Simulation summary

formula  space group  system  method  remark  work function [eV]  measured
dinickel silicide (102) surface  Pnma  outer planes as cut: Ni/Ni2/Ni/Ni at depths of 0.0/0.5/0.7/0.8 Å, axes: 5.0 × 3.7 × 7.0 Å  rev-vdW-DF2  not checked against measurements  4.86  Ni2Si (Pnma): work function 4.9 eV
nickel monoaluminide  Pm$\bar{3}$m  (3 3 $\bar{1}$) surface plane, unreconstructed, vicinal to (110), most stable step-edge termination (PBEsol, mid-range chemical potentials), lowest-coordinated atom 7-fold Al, excess of 0.5 Al atoms per period relative to bulk plus terraces  LDA on rescaled PBEsol geometries  not checked against measurements  4.75  -